Simulation summary

the gas-phase reaction Ta((CH3)3CN)(N(CH3)2)3 → Ta(N(CH3)2)3 + (CH3)3CN by a collision-limit estimate on r2SCAN-D4//PBE0-D3(BJ) with Lindemann falloff (remark: not checked against measurements; a species has a lower, rearranged form; the products need a change of spin) => lg(k_upper / s⁻¹) at 300 °C, 100 Pa of N2 -32.7
amorphous Ga-Zn oxide (Ga:Zn = 1:1), O atom (bonded to 2 Ga and 1 Zn at 1.87 to 1.99 Å), defect-free, quenched sample 1 by LAK on r2SCAN geometries (remark: such values missed their lab check; a learned potential made the glass) => C_Q(¹⁷O) -4.74 MHz
amorphous InGaZnO4 of low density (5.53 g/cm³), Ga atom (bonded to 4 O at 1.83 to 1.88 Å), defect-free, quenched sample 3 by LAK on r2SCAN geometries (remark: such values missed their lab check; a learned potential made the glass; the sign means little, as η is near 1) => ⁷¹Ga NMR quadrupolar coupling parameter C_Q 12.0 MHz
F at the Σ7 (321)[-111] symmetric tilt grain boundary in fcc Rh, substituting for Rh, 1.23 solute atoms per nm² by LAK + Landauer transport (remark: the same calculation in r2SCAN missed its lab check on pure metals' clean boundaries; may not be converged) => added area-specific resistance vs. the undoped boundary 0.024 fΩ m², specific resistance 0.519 fΩ m², ⟨R⟩, average electron reflection probability 54.7 %, areal Landauer conductance 1.054 ×10¹⁵ S/m²